Calculated properties

Crystal	Space group	Method	Remark	Mixing energy relative to SnSe2 and WSe2 in the P-3m1 structure [meV atom⁻¹]
SnWSe4	#10	rSCAN	doubtful: it includes the strain energy of another functional's geometry	49.73